{"compound": "Al3 Cr1 La2 (10-10) surface", "space_group": "P6_3/mmc, hexagonal", "system": "slab thickness = 4.9 Å", "method": "PBEsol+SOC", "work function [eV]": 2.80}
{"compound": "Co1 Ga1 Ge1 (110) surface", "space_group": "F-43m, cubic", "system": "slab thickness = 9.8 Å", "method": "DFT (PBEsol)", "work function [eV]": 4.72}
{"compound": "Ba2 Ca1 In2 Sb4 (010) surface", "space_group": "C2/m, monoclinic", "system": "slab thickness = 7.7 Å", "method": "rev-vdW-DF2", "work function [eV]": 3.68}
{"compound": "Ca1 Mg3 Sr2 (110) surface", "space_group": "P4/mmm, tetragonal", "system": "slab thickness = 11.5 Å", "method": "DFT-LDA", "work function [eV]": 3.02}
{"compound": "Ga1 Ti2 (001) surface", "space_group": "Cmcm, orthorhombic", "system": "slab thickness = 9.1 Å", "method": "DFT (PBEsol)", "work function [eV]": 4.40}
{"compound": "Ga1 Hf1 Pd1 Ru1 (100) surface", "space_group": "I-4m2, tetragonal", "system": "slab thickness = 8.4 Å", "method": "HSEsol", "work function [eV]": 4.16}
{"compound": "CaNiAsN", "space_group": "P4/nmm", "system": "(100) surface, 7.3 Å film", "method": "DFT (PBEsol)", "work function [eV]": 3.21}
{"compound": "W4C3", "space_group": "R-3m", "system": "(11-20) surface, 4.5 Å film", "method": "DFT (PBEsol)", "work function [eV]": 4.63}